Simulation summary

Task: estimate the r2SCAN meta-GGA result for an As2 Cu1 Zr6(10-10) slab (P-62m) (19.2 Å thick film).
Answer: DOS near E_F (about ±0.2 eV) 0.892 states/eV per atom

Q: What does MGGAC give for Ta3Al2 (P4/mbm)?
A: The DOS near E_F (about ±0.2 eV) is 0.268 states/eV per atom.

Q: What does DFT (PBEsol) give for an Ag4 Zn1(1 1 0) slab (C2/m) (10.2 Å thick film)?
A: The DOS near E_F (about ±0.2 eV) is 0.324 states/eV per atom.

Task: estimate the r2SCAN meta-GGA result for a Fe4 Ni1 Pd4(0 0 1) slab (I4/mmm) (7.2 Å thick film).
Answer: DOS near E_F (about ±0.2 eV) 0.818 states/eV per atom and maximum local spin moment 3.227 Bohr magnetons